Computed values

According to ωB97M-V//r2SCAN+rVV10, the reaction O-H* + HfCp(NMe2)3 → O-Hf(C5H5)(NMe2)2* + HNMe2 (HfCp(NMe2)3 = (cyclopentadienyl)tris(dimethylamido)hafnium) at a full inhibitor layer of (dimethylamino)dimethyl(octyl)silane (bound by SiMe2(nOct)(NMe2) + H* → SiC10H23* + C2H7N; 2.8 per nm²), less one molecule per cell, on a-SiO₂ slab with 4.1 surface OH per nm² (supercell area of 1.45 nm²) (remark: not checked against measurements; an unconfirmed saddle; one patch of a glass that a learned potential made; the reference layer relaxed to a lower form; the slab has a lower form) has an E_TS − E(separated reactants) of -0.13 eV, an energy barrier with respect to the adsorbed state of 0.86 eV and a ΔE_TS, inhibited minus uninhibited surface, each at its best site of 1.58 eV.
According to r2SCAN+rVV10, the reaction [C6H6N]* + MoO2Cl2 → Cl* + [C6H6N]MoO2Cl at a full inhibitor layer of aniline (bound by aniline + NH2* → C6H6N* + NH3; 3.8 per nm²) on aminated m-HfO₂(001) (3.8 μ-NH₂ and 3.8 μ-OH per nm²) (supercell area of 1.06 nm²) (remark: an unconfirmed saddle; the slab has a lower form) has a net Bader charge of the reacting Hf atom at the TS of 2.67 e, a net Bader charge of the reacting N atom at the TS of -1.32 e, a net Bader charge of the reacting Mo atom at the TS of 2.46 e and a net Bader charge of the reacting Cl atom at the TS of -0.56 e.
At the r2SCAN+rVV10 level, MoO2Cl2 adsorbed on a full inhibitor layer of aniline (bound by aniline → C6H6N* + ½ H2; 2.7 per nm²) on bare W(110) (1.48 nm² cell) shows a d(O_ads–W_surf), shortest of 2.04 Å, a d(Mo_ads–W_surf), shortest of 2.75 Å, a height of the precursor Mo atom above the topmost heavy atom of the undisturbed layer of -2.6 Å and a Q_Bader(adsorbate) of -2.03 e.
At the transition-state theory on rev-vdW-DF2//r2SCAN+rVV10 level, Co(CO)3(NO) adsorbed on TiN (100), bare (surface cell area 1.16 nm², p = 10 Pa) (remark: not checked against measurements; its electronic state is in doubt; the adsorbed molecule has a nearly broken bond) shows a log10 of the equilibrium fractional coverage by the intact molecule at 250 °C, ignoring reactions of 0.0.
At the r2SCAN+rVV10 level, the reaction [C6H5FN]* + Ru(tmm)(CO)3 → [C6H5FN]Ru(tmm)(CO)2* + CO (Ru(tmm)(CO)3 = tricarbonyl(trimethylenemethane)ruthenium) at a full inhibitor layer of FC6H4NH2 (bound by FC6H4NH2 → C6H5NF* + ½ H2; 2.5 per nm²), less one molecule per cell, on bare Ru(0001) slab (supercell area of 1.57 nm²) (remark: not checked against measurements; from a constrained structure, not a true saddle) shows an E_TS − E(separated reactants) of 0.56 eV and an energy barrier with respect to the adsorbed state of 1.12 eV.